rutile NiF2 (space group P42/mnm) by WC => lowest zone-center optical phonon frequency (negative if imaginary) -28.02 cm-1
Sr$_{2}$Ca$_{2}$SbBiO (space group I4mm) by SevenNet-0+D3(BJ) (machine-learned potential) => lowest zone-center optical phonon frequency (negative if imaginary) 51.81 cm-1
Nb$_{2}$Mn (space group P-3m1) by PET-OMat-S (machine-learned potential) => lowest zone-center optical phonon frequency (negative if imaginary) 172.4 cm-1
CdHgZnSe$_{3}$ (space group P3m1) by Stillinger-Weber (force field) => lowest zone-center optical phonon frequency (negative if imaginary) 49.85 cm-1
Cd$_{2}$Pb$_{3}$S$_{3}$Se$_{2}$ (space group Imm2) by PET-OMAD-S (machine-learned potential) => lowest zone-center optical phonon frequency (negative if imaginary) -38.60 cm-1
Cd4Sn4Se7Te (space group Pmm2) by PET-OMat-S (machine-learned potential) => lowest zone-center optical phonon frequency (negative if imaginary) -48.13 cm-1
Co2AgAl3 (space group P3m1) by EAM (force field) => lowest zone-center optical phonon frequency (negative if imaginary) 59.49 cm-1
TaMoIr$_{6}$ (space group P-6m2) by MACE-MPA-0 (machine-learned potential) => lowest zone-center optical phonon frequency (negative if imaginary) 94.50 cm-1
VTiAs$_{2}$ (space group Pmc2$_{1}$) by MACE-MPA-0 (machine-learned potential) => lowest zone-center optical phonon frequency (negative if imaginary) 49.93 cm-1
Nb$_{3}$TaO$_{8}$ (space group Pmmm) by MACE-MPA-0 (machine-learned potential) => lowest zone-center optical phonon frequency (negative if imaginary) 51.97 cm-1
ZrRuCoMg (space group F-43m) by DFT (r2SCAN) => lowest zone-center optical phonon frequency (negative if imaginary) 169.7 cm-1
La$_{3}$RhPd$_{2}$Ga$_{3}$ (space group P-62m) by PET-OMAD-S (machine-learned potential) => lowest zone-center optical phonon frequency (negative if imaginary) 72.93 cm-1